When an O atom (bonded to 1 In and 2 Ga at 1.82 to 2.04 Å) in amorphous phase of InGaZnO$_4$ (270 K/ps quench) (defect-free, quenched sample 8) is calculated with HSE06 on r2SCAN geometries (remark: such values missed their lab check; a learned potential made the glass), the ¹⁷O C_Q is 5.09 MHz.